Compound  Space group  Method  Bulk elastic modulus [GPa]
Gd3Rh2In4  P-62m  r2SCAN  85